DFT results

[r2SCAN meta-GGA] Y(CH₃ON)₂(HCO₂)₃ (C2): mean on-site interatomic force constant (IFC) for N = 902 N/m, mean on-site interatomic force constant (IFC) for H = 239 N/m, mean on-site interatomic force constant (IFC) for Y = 228 N/m, mean on-site interatomic force constant (IFC) for C = 940 N/m, mean on-site interatomic force constant (IFC) for O = 427 N/m
[r2SCAN+U and HSE06] NdVO₃ (P1̄): static dielectric constant = 19.2